Calculated properties

Within DFT-LDA, the (1 0 0) surface plane of Co₂NiSi₆ (space group I4/mmm, #139) (5.6 Å film) is found to have a density of electronic states g(E) within roughly 0.2 eV on either side of the Fermi level of 0.513 states/eV per atom.
Within GGA-PBE, the (110) surface of CsCl-type MgRh (space group Pm-3m) (6.6 Å film) is found to have a density of electronic states g(E) within roughly 0.2 eV on either side of the Fermi level of 0.948 states/eV per atom.
The (10-10) surface plane of CaGa₂ (space group P6₃/mmc, #194) (11.5 Å film) was studied in GGA-PBEsol (remark: doubtful: the cells may differ in a second way, such as a distortion that only some of them made, so their differences needn't come from the stated change), where its density of electronic states g(E) within roughly 0.2 eV on either side of the Fermi level equals 0.636 states/eV per atom.
Within DFT-LDA, the (1 0 1) surface plane of BaFe₂P₂ (space group I4/mmm, #139) (14.5 Å film) (remark: doubtful) is found to have a density of electronic states g(E) within roughly 0.2 eV on either side of the Fermi level of 0.736 states/eV per atom.
The (010) surface of Ba3Al2Si2 (space group Immm) (10.0 Å film) was studied in r²SCAN, where its density of electronic states g(E) within roughly 0.2 eV on either side of the Fermi level equals 0.629 states/eV per atom.
TaW₂ (space group Fmmm, #69) was studied in DFT-LDA, where its density of electronic states g(E) within roughly 0.2 eV on either side of the Fermi level equals 0.441 states/eV per atom and its ⟨vF⟩ equals 8.123 10⁵ m/s.
Within GGA-PBE, the (0 1 0) surface plane of TiVSi₂ (space group Cmmm, #65) (8.4 Å film) is found to have a density of electronic states g(E) within roughly 0.2 eV on either side of the Fermi level of 0.778 states/eV per atom.
The (0 0 1) surface plane of Pd (15.5 Å film) was studied in BLYP, where its density of electronic states g(E) within roughly 0.2 eV on either side of the Fermi level equals 2.119 states/eV per atom.
Within PW91, the (100) surface of HfZrSi2 (space group Pmn21) (5.6 Å film) is found to have a density of electronic states g(E) within roughly 0.2 eV on either side of the Fermi level of 0.396 states/eV per atom.
Within GGA-PBEsol, GeSiCSn (space group P3m1, #156) is found to have a density of electronic states g(E) within roughly 0.2 eV on either side of the Fermi level of 0.067 states/eV per atom.
The (1 1 1) surface plane of Cu3Au-type ZrIr₃ (9.2 Å film) was studied in PBE+SOC, where its density of electronic states g(E) within roughly 0.2 eV on either side of the Fermi level equals 1.097 states/eV per atom.
The (11-20) surface of SrAlSi (space group P-6m2) (6.4 Å film) was studied in r²SCAN+D4 (remark: doubtful), where its density of electronic states g(E) within roughly 0.2 eV on either side of the Fermi level equals 0.360 states/eV per atom.
Within PW91, a (111)-oriented film of CoSi₂ (about 12 Å thick) is found to have a density of electronic states g(E) within roughly 0.2 eV on either side of the Fermi level of 0.529 states/eV per atom.
The (0 1 0) surface plane of IrNiSi₂ (space group Pmc2₁, #26) (6.0 Å film) was studied in GGA-PBE, where its density of electronic states g(E) within roughly 0.2 eV on either side of the Fermi level equals 0.640 states/eV per atom.
Within vdW-DF-cx, the (010) surface of W3MoSi8 (space group Cmmm) (3.9 Å film) is found to have a density of electronic states g(E) within roughly 0.2 eV on either side of the Fermi level of 1.118 states/eV per atom.
The (11-20) surface plane of CdZn (space group P-6m2, #187) (8.7 Å film) was studied in revPBE, where its density of electronic states g(E) within roughly 0.2 eV on either side of the Fermi level equals 0.396 states/eV per atom.
Within r²SCAN, a (110)-oriented film of TiAl (about 8 Å thick ({100} on the underlying cubic axes), with Pt for the outermost Al) is found to have a density of electronic states g(E) within roughly 0.2 eV on either side of the Fermi level of 0.835 states/eV per atom, a spin polarisation in the vicinity of the Fermi level of 5.56 % and a maximum local spin moment of 1.097 μB.
The (1 1 0) surface plane of α′-CoFe (10.0 Å film) was studied in WC, where its density of electronic states g(E) within roughly 0.2 eV on either side of the Fermi level equals 0.631 states/eV per atom, its spin polarisation in the vicinity of the Fermi level equals -50.76 % and its maximum local spin moment equals 2.899 μB.
InAlAsSb (space group R3m) was studied in GGA-PBE, where its density of electronic states g(E) within roughly 0.2 eV on either side of the Fermi level equals 0.468 states/eV per atom.
Within WC, the (0 1 0) surface plane of TiPtNiAl₃ (space group Amm2, #38) (5.8 Å film) is found to have a density of electronic states g(E) within roughly 0.2 eV on either side of the Fermi level of 0.624 states/eV per atom.
Within vdW-DF-cx, Ti2ZrCN2 (space group I4mm) is found to have a density of electronic states g(E) within roughly 0.2 eV on either side of the Fermi level of 0.342 states/eV per atom.
Within optB88-vdW, the (0 0 1) surface plane of Au (10.2 Å film) is found to have a density of electronic states g(E) within roughly 0.2 eV on either side of the Fermi level of 0.274 states/eV per atom.
The (1 0 1) surface plane of CoNiSi₄ (space group P4/mmm, #123) (12.3 Å film) was studied in GGA-PBEsol, where its density of electronic states g(E) within roughly 0.2 eV on either side of the Fermi level equals 0.256 states/eV per atom.
NbW₂S₅Se (space group Cm, #8) was studied in rev-vdW-DF2, where its density of electronic states g(E) within roughly 0.2 eV on either side of the Fermi level equals 0.338 states/eV per atom.